First-principles data

When La3AuAg3 (space group Imm2) is calculated with PBEsol, the enthalpy of formation is -0.36 eV atom⁻¹.